Computed values

Task: estimate the PBEsol on HSE06 geometries result for P at the Si position complexed with a Si vacancy defect in 4H-SiC (4H polytype, charge -1, spin 1, on the hexagonal site of Si and the quasi-cubic site of Si, about Cs symmetry, nucleus: Si with 4 C at 1.83 to 1.90 Å, 1.83 Å from the atom with the most spin, mean of 2 alike).
Answer: net spin on the atom (in its Voronoi cell) 0.011 electrons

Task: estimate the DD-PBE0 on HSE06 geometries result for an interstitial F atom complexed with an interstitial O atom in diamond cubic Si (charge 0, spin 1/2, about Cs symmetry, nucleus: Si with 4 Si at 2.34 to 2.36 Å, 5.39 Å from the atom with the most spin, mean of 2 alike) (remark: this charge is never the stable one).
Answer: net spin on the atom (in its Voronoi cell) 0.028 electrons

Task: estimate the HSE06 hybrid DFT result for an indium–phosphorus divacancy in cubic InP in F-43m (charge +1, spin 1/2, about Cs symmetry, nucleus: In with 4 P at 2.54 to 2.57 Å, 2.56 Å from the atom with the most spin).
Answer: net spin on the atom (in its Voronoi cell) 0.001 electrons, net s spin on the atom (in its PAW sphere) -0.004 electrons, net p spin on the atom (in its PAW sphere) -0.007 electrons and net d spin on the atom (in its PAW sphere) 0.009 electrons

Task: estimate the r²SCAN on HSE06 geometries result for Al at the Zr position complexed with an O vacancy defect in HfZrO4 in Pc (polar orthorhombic phase, Hf and Zr in alternate (001) planes, charge +2, spin 1/2, on the O site with 2 Hf and 2 Zr at a mean 2.19 Å, about C1 symmetry, nucleus: Hf with 7 O at 2.02 to 2.34 Å, 2.34 Å from the atom with the most spin).
Answer: net spin on the atom (in its Voronoi cell) -0.006 electrons

Task: estimate the DD-PBE0 on HSE06 geometries result for Al at the Si position complexed with F at the O position in α-quartz SiO2 in P3221 (charge +1, spin 1/2, about C1 symmetry, nucleus: Si with 4 O at 1.59 to 1.65 Å, 1.65 Å from the atom with the most spin) (remark: HSE06, which gave the structure, may spread the hole too far).
Answer: net spin on the atom (in its Voronoi cell) -0.011 electrons

Task: estimate the HSE06 hybrid DFT result for an interstitial Fe atom in m-HfO2 (charge +1, spin 3/2, about Ci symmetry, nucleus: Hf with 7 O at 2.08 to 2.26 Å and 1 Fe at 2.48 Å, 2.48 Å from the atom with the most spin, mean of 2 alike).
Answer: net spin on the atom (in its Voronoi cell) -0.049 electrons, net s spin on the atom (in its PAW sphere) -0.001 electrons, net p spin on the atom (in its PAW sphere) -0.002 electrons and net d spin on the atom (in its PAW sphere) -0.046 electrons

Task: estimate the DD-PBE0 on HSE06 geometries result for Fe on Ti's site in anatase TiO2 in I41/amd (charge +1, spin 3/2, about D2d symmetry, nucleus: Ti with 6 O at 1.91 to 2.01 Å, 3.8 Å from the atom with the most spin, mean of 4 alike) (remark: a lower, rearranged state exists).
Answer: net spin on the atom (in its Voronoi cell) 0.003 electrons

Q: What does DD-PBE0 on HSE06 geometries give for a Ga vacancy defect complexed with an interstitial H atom in zinc-blende GaAs (charge 0, spin 1, about Cs symmetry, nucleus: Ga with 4 As at 2.45 to 2.47 Å, 2.45 Å from the atom with the most spin, mean of 2 alike) (remark: the ground state is unsure)?
A: The net spin on the atom (in its Voronoi cell) is 0.020 electrons.

Task: estimate the DD-PBE0 on HSE06 geometries result for Mn on Si's site in beta-Si3N4 in P63/m (charge 0, spin 3/2, about Cs symmetry, nucleus: Si with 4 N at 1.69 to 1.74 Å, 2.97 Å from the atom with the most spin, mean of 2 alike).
Answer: net spin on the atom (in its Voronoi cell) 0.017 electrons

Task: estimate the DD-PBE0 on HSE06 geometries result for Cu on Si's site in Si2N2O in Cmc21 (charge -2, spin 1/2, about C1 symmetry, nucleus: Cu with 1 O at 1.85 Å and 3 N at 1.89 to 2.02 Å, part of the defect and with the most spin).
Answer: net spin on the atom (in its Voronoi cell) 0.795 electrons

Task: estimate the PBEsol on HSE06 geometries result for a P vacancy defect in zinc-blende GaP (charge +2, spin 1/2, about C3v symmetry, nucleus: P with 4 Ga at 2.31 to 2.39 Å, 2.31 Å from the atom with the most spin, mean of 3 alike) (remark: this charge is never the stable one).
Answer: net spin on the atom (in its Voronoi cell) 0.016 electrons

Q: What does r²SCAN on HSE06 geometries give for an oxygen divacancy in hexagonal La2O3 in P-3m1 (charge +1, spin 1/2, on the O site with 6 La at a mean 2.73 Å and the O site with 4 La at a mean 2.39 Å, about Cs symmetry, nucleus: La with 6 O at 2.32 to 2.76 Å, 6.82 Å from the atom with the most spin, mean of 2 alike)?
A: The net spin on the atom (in its Voronoi cell) is 0.113 electrons.

Task: estimate the HSE06 hybrid DFT result for B on Si's site next to a vacancy of Si in zinc-blende SiGe in F-43m (an ordered alloy, charge -1, spin 1, about Cs symmetry, nucleus: Si with 4 Ge at 2.40 to 2.43 Å, 5.74 Å from the atom with the most spin, mean of 2 alike).
Answer: net spin on the atom (in its Voronoi cell) 0.059 electrons, net s spin on the atom (in its PAW sphere) 0.003 electrons, net p spin on the atom (in its PAW sphere) 0.017 electrons and net d spin on the atom (in its PAW sphere) 0.003 electrons